Calculated properties

With optB88-vdW//rev-vdW-DF2, we obtain for the HCl adsorbate on a tetragonal MoSi₂(112) slab with Si termination and a pre-existing N adlayer of 9.7 atoms nm⁻² (supercell area of 1.24 nm²) (remark: the same calculation in rev-vdW-DF2 missed its lab check on clean surfaces; the surface itself rearranges; an adsorbed state may be short-lived; only a state on top of the layer, and a chemisorbed one may have been missed; the layer has a lower arrangement that the search missed; may include a further rebuilding of the surface) an adsorption energy (negative values indicate binding) of -0.41 eV.
With hybrid DFT (HSE06), we obtain for As on the B site (As_B) in cubic boron phosphide (net charge: +1, unpaired electrons: 1) (remark: from a small supercell, whose images affect the defect strongly) a nearest-neighbor As–P distance (3 P atoms) of 2.24 Å, an As–P stretching force constant for the 3 nearest P neighbors of 11.1 eV/Å², a 4th shortest As–P interatomic distance of 2.24 Å and a spring constant along the line from arsenic to the 4th closest phosphorus atom of 12.8 eV/Å².
With r2SCAN+rVV10//rev-vdW-DF2, we obtain for the reaction RhCl3* + SiCl3* → RhCl2* + SiCl4* on Si-terminated MnP-type RhSi(011) (axes b < a < c) (remark: this method puts whole depositions too far uphill) a reaction energy with each species adsorbed separately of 0.54 eV.
With r2SCAN + T-matrix and Boltzmann transport, we obtain for Pt on the In site (Pt_In) in indium gallium zinc oxide in R3m, rhombohedral (ordered host, defect charge +1, defect density 1E20/cm³, carrier scattering of phonons omitted, direction-averaged) (remark: this method missed its lab check on dopants that give free carriers; the real, disordered material conducts heat much less well) a phonon thermal conductivity at 300 K with the defect's mass mismatch but unchanged force constants of 22.4 W/m·K.
With DFT (r2SCAN), we obtain for wurtzite AlN with Zn on 4.17% of the cation sites and Si on 4.17% of the cation sites (stress-free, one quasi-random Al44Zn2Si2N48 cell, uniform polarization reversal through the layered hexagonal structure) (remark: the same calculation in r2SCAN+rVV10 missed its lab check; real films switch at far lower fields) an intrinsic coercive field from the maximum slope of the switching path, forward of 34.7 MV/cm and an E_c (intrinsic, max. path slope, backward) of 34.8 MV/cm.
Calculations on the reaction Al(CH3CH(CH2)CH3)2(CH2CHCH2)* → Al(CH3CH(CH2)CH3)2* + CH2CHCH2* on Al/Rh-terminated RhAl(110) with RPBE//rev-vdW-DF2 (remark: this method puts whole depositions too far uphill; a bond is so stretched that an adsorbate may be little more than its pieces) yield a reaction energy with each species adsorbed separately of -0.22 eV.
Calculations on In substituting for one Rh atom at a depth of 4.3 Å in Rh(111) with r2SCAN+rVV10 on rescaled rev-vdW-DF2 geometries (remark: the same calculation in rev-vdW-DF2 missed its lab check on pure metals; the slab may have a lower magnetic state) yield an energy change on replacing one rhodium atom with indium drawn from gaseous InH₃ less 3/2 H₂, the removed atom going to solid rhodium of -2.28 eV.
With DFT (r2SCAN), we obtain for an O atom (bonded to 3 In and 1 Zn; 2.92 Å from the defect) at an O vacancy holding one H (charge +1; as H on metal; the missing O was bonded to 2 In and 1 Zn; nearest metals In at 1.8 Å, Zn at 1.9 Å, In at 2.1 Å, In at 3.3 Å and Zn at 3.4 Å) in amorphous oxide with a metal composition of In:Ga:Zn = 3:1:1 (remark: not checked against measurements; a learned potential made the glass; includes a lasting rearrangement of the glass; without the cell's charged background, about 0.2 eV higher per unit of positive charge; with the core hole its sign may differ) an initial-state O 1s core-level shift (CLS) from the mean O binding energy in the defect-free film of 0.31 eV and an O 1s binding energy shift in the initial-state approximation, relative to the same atom without the defect of 0.18 eV.
With harmonic transition-state theory on rev-vdW-DF2, we obtain for the reaction Ti(N(CH3)2)2(NH3)Cl* → Ti(N(CH3)2)2Cl* + NH3* on N/Ti-terminated TiN(100) (remark: this method missed its lab check on barriers; no saddle was found on the path) a log10(k_f/s⁻¹) at 200 °C of 9.3, a log10(k_f/s⁻¹) at 300 °C of 10.0, a log10(k_f/s⁻¹) at 400 °C of 10.5 and a lg(k_rev/s⁻¹) at 300 °C, site-normalised, unit coverages of 9.0.
Calculations on atomic carbon adsorbed as a layer on Ir(211) (supercell area of 1.09 nm²) with optB88-vdW//rev-vdW-DF2 (remark: the surface itself rearranges; may be far too high, as forms that rebuild the surface were set aside) yield an E_f per adsorbate at 11.0 nm⁻² (average, referenced to CH₄(g) and H₂(g)) of 1.88 eV and an E_f per adsorbate at 14.6 nm⁻² (average, referenced to CH₄(g) and H₂(g)) of 2.18 eV.
With HSE06-D3(BJ)//r2SCAN+rVV10 with a CCSD(T) cluster correction, we obtain for the etch step (*NH)(*O)2SiF + HF(g) + HF(g) → (*NH)(*O)SiF2 + *OH + HF(g) (HF breaking the Si-O back bond, with a second HF as the proton's relay; NH in place of one of the site's O neighbours) on α-cristobalite SiO2(101) with 4.9 single silanols per nm² (1.63 nm² cell) (remark: not checked against measurements; a better way to the gas may need less) a desorption energy of the gas-phase product of 0.47 eV.
Calculations on wurtzite-type ZnO with Mg substituting 50% of the cations in c-axis-oriented columns (σ = 0, Zn₂₄Mg₂₄O₄₈ supercell) with DFT (r2SCAN) (remark: not checked against measurements) yield an ε_11^S (static, ⊥ c) of 6.74 and a static dielectric tensor component ε_33 at fixed strain of 7.74.
With DFT (r2SCAN), we obtain for Si on the S site (Si_S) in hawleyite (cadmium sulfide) (remark: this charge state isn't settled) a net atomic charge of Si from Bader analysis, defect charge state 0 of -0.23 e.
With LC-ωPBE-D3(BJ)/SMD//B3LYP-D4, we obtain for the aqueous cleavage of the Si-O bond of Si(OSi(OH)3)(OH)2-OSi(OH)3 (a cluster model of SiO2) by HF2⁻ (3 additional explicit H₂O, etchant at 1 mol L⁻¹, associative reaction path) (remark: this method missed its lab check) a G(reactant complex) − G(separated reactants) at 25 °C of -9.3 kJ/mol, a G(TS1) − G(separated reactants) for Si–F bond formation with H transfer at 25 °C of 36.6 kJ/mol, a relative Gibbs energy of intermediate 1 (adduct, 25 °C, separated reactants = 0) of 24.0 kJ/mol, a ΔG(IM2) relative to isolated reactants (adduct, T = 25 °C) of 28.3 kJ/mol, a relative Gibbs energy of TS3 (Si-O scission, 25 °C, separated reactants = 0) of 36.2 kJ/mol and a Gibbs free energy of the product complex relative to the separated reactants at 25 °C of 0.3 kJ/mol.
Calculations on an O atom (neighbours Zn at 2.01 Å (which has 3 O), In at 2.07 Å (5 O), In at 2.08 Å (5 O); 3.13 Å from the defect) at an O vacancy holding one H (charge -1; as H on metal; the missing O was bonded to 1 Ga and 3 Zn; nearest metals Ga at 1.7 Å, Zn at 2.0 Å, Zn at 2.7 Å, Zn at 3.1 Å and Zn at 3.2 Å) in amorphous oxide with a metal composition of In:Ga:Zn = 1:3:6 with r2SCAN ΔSCF (remark: not checked against measurements; a learned potential made the glass; it may ionize in a larger cell; metals trap two of the electrons, and in HSE06 such forms are almost never as stable as charge +1; without the cell's charged background, about 0.2 eV higher per unit of positive charge) yield an O 1s core-level binding energy shift relative to the O average in the defect-free film of -1.03 eV.
Calculations on a single N-for-O substitution in amorphous-phase Ga₂O₃ (O site, pre-defect bonds to Ga of 1.86/1.90/1.92 Å, E_F = E_C, vs. ½N₂ and ½O₂) with HISS (remark: a learned potential made the glass; not checked against measurements, and a related check on crystals missed; a single hole may be bound too weakly; one site in one model) yield an energy required to form the defect in charge state 0 of 4.98 eV.